Simulation summary

Task: estimate the PBEsol on HSE06 geometries result for a pair made of a Ga-on-As antisite defect and Si incorporated on the As sublattice in gallium(III) arsenide (GaAs) (charge +1, spin 1, about Cs symmetry, nucleus: As with 4 Ga at 2.43 to 2.47 Å, 4.03 Å from the atom with the most spin, mean of 2 alike) (remark: the ground state is unsure; a mean over unlike nuclei or directions; not a gapped ground state in this method).
Answer: ⁷⁵As nuclear quadrupole coupling constant 15.3 MHz and Voronoi spin population of the atom 0.050 electrons